Simulation summary

Compound; Space group; Functional; Remark; Energy relative to the composition-weighted average of YF3 and AlF3 in their Pm-3m forms [meV/atom]
cubic Y3AlF12; Im-3m; MS2; doubtful: it includes the strain energy of another functional's geometry; 54.53
cubic YAl3F12; Im-3m; PBEsol; -; 56.08
tetragonal YAlF6; P4/mmm; r2SCAN; doubtful: the cell and its end members may not have kept one structure; 78.98